GGA-PBEsol run on MgSnSi2O6, neutral O vacancy (next to 1 Mg and 2 Si) in a sheet, supercell size: 30 atoms, reference: pure elements finished: ΔEf = 5.96 eV
DFT-LDA run on CaLaTi2O6 in No. 155, neutral Ti vacancy, supercell size: 40 atoms, reference: pure elements (remark: doubtful: it includes the strain energy of another functional's geometry) finished: ΔEf = 4.74 eV
GGA-PBEsol run on Pb8S4SeTe3 in No. 2, neutral Pb-on-S antisite (site 1 of 2), supercell size: 32 atoms, reference: pure elements finished: ΔEf = 2.73 eV
GGA-PBEsol run on Pd3Te8 in No. 148, neutral Pd-on-Te antisite (4-fold site), Pd-rich case, periodic cell with 33 atoms finished: ΔEf = 0.51 eV
r2SCAN meta-GGA run on NaIn2GaI4 in No. 10, neutral I vacancy (next to 1 Ga, 3 In and 2 Na), supercell size: 32 atoms, reference: pure elements finished: ΔEf = 2.82 eV
r2SCAN meta-GGA run on Ba2Rh3IrSn4 in No. 115, neutral Rh vacancy (4-fold site), supercell size: 30 atoms, reference: pure elements finished: ΔEf = 0.87 eV
PET-OMat-S (machine-learned potential) run on ScZnGaAl in No. 47, neutral Sc-on-Al antisite, supercell size: 32 atoms, reference: pure elements finished: ΔEf = 0.47 eV
r2SCAN meta-GGA run on In5GaP2As4 in No. 156, neutral As-on-P antisite (next to 4 In), supercell size: 36 atoms, reference: pure elements finished: ΔEf = -0.03 eV
r2SCAN meta-GGA run on Sc5In2AlN8 in No. 21, neutral Al-on-In antisite, supercell size: 48 atoms, reference: pure elements finished: ΔEf = -2.71 eV
PBEsol+D3(BJ) run on In3Ga4AsSb6 in No. 1, neutral In vacancy (site 3 of 3), supercell size: 28 atoms, reference: pure elements (remark: doubtful: it includes the strain energy of another functional's geometry) finished: ΔEf = 2.26 eV
MACE-MPA-0 (machine-learned potential) run on Ta3Nb3AsP5 in No. 8, neutral Ta vacancy (site 1 of 3), supercell size: 36 atoms, reference: pure elements finished: ΔEf = 2.46 eV
GGA-PBEsol run on La2IrAgZn in No. 2, neutral Zn-on-La antisite (3-fold site), supercell size: 30 atoms, reference: pure elements finished: ΔEf = 1.33 eV
MACE-MPA-0 (machine-learned potential) run on Ba4ZnAl in P4/mmm, neutral Ar interstitial, 24-atom cell, from the pure elements finished: ΔEf = -0.52 eV
r2SCAN meta-GGA run on In6P2As3Sb in No. 5, neutral Sb-on-P antisite (site 1 of 2), supercell size: 36 atoms, reference: pure elements finished: ΔEf = 0.41 eV
HSE06 hybrid DFT run on SnSi7Ge8 in No. 25, neutral Si vacancy (site 3 of 5), supercell size: 32 atoms, reference: pure elements (remark: doubtful: it includes the strain energy of another functional's geometry) finished: ΔEf = 3.02 eV
optPBE-vdW run on Y2Zn3Ge in No. 69, neutral Ge vacancy, supercell size: 36 atoms, reference: pure elements (remark: doubtful: it includes the strain energy of another functional's geometry) finished: ΔEf = 2.27 eV
MS-PBEl run on In4Ga3AlSe8 in P-42m, neutral In vacancy, 32-atom cell, from the pure elements (remark: doubtful: it includes the strain energy of another functional's geometry) finished: ΔEf = 0.87 eV
HSE06 hybrid DFT run on Zr2ZnSi in No. 38, neutral Zr vacancy (next to 4 Si and 3 Zn), supercell size: 28 atoms, reference: pure elements (remark: doubtful: it includes the strain energy of another functional's geometry) finished: ΔEf = 4.59 eV
SOGGA run on HgZnSe2 in No. 156, neutral interstitial Hg, supercell size: 48 atoms, reference: pure elements (remark: doubtful: it includes the strain energy of another functional's geometry) finished: ΔEf = 1.24 eV
r2SCAN+D3(BJ)-ATM run on TaW5Mo2 in Pbam, neutral W vacancy (site 1 of 3), 32-atom cell, from the pure elements (remark: doubtful) finished: ΔEf = 4.35 eV
SevenNet-l3i5+D3(BJ) (machine-learned potential) run on K7NbAs4 in No. 31, neutral K vacancy (11-fold site), supercell size: 24 atoms, reference: pure elements finished: ΔEf = 1.12 eV
mBEEF run on RbAu3Si in No. 146, neutral interstitial Kr atom, supercell size: 35 atoms, reference: pure elements (remark: doubtful: it includes the strain energy of another functional's geometry) finished: ΔEf = 3.33 eV
r2SCAN meta-GGA run on PdCu4Sb in No. 216, neutral Sb vacancy, supercell size: 24 atoms, reference: pure elements finished: ΔEf = 1.96 eV
GGA-PBEsol run on Sr2HfPtO6 in No. 12, neutral Sr vacancy, supercell size: 30 atoms, reference: pure elements (remark: doubtful) finished: ΔEf = 7.37 eV